Calculated properties

According to r²SCAN, amorphous 52.1Al2O3-13.2Y2O3-23.1SiO2-11.6HfO2 (mol%) (remark: a learned potential made the glass) has a static dielectric constant ε_0 of 9.83.
At the r²SCAN level, amorphous Fe56P16Si16B12 (remark: a learned potential made the glass) shows a mass per unit volume of 6.284 g/cm^3, a mean coordination number of 10.8, an avg. bond length of 2.452 Å and a formation energy per atom of -0.0653 eV/atom.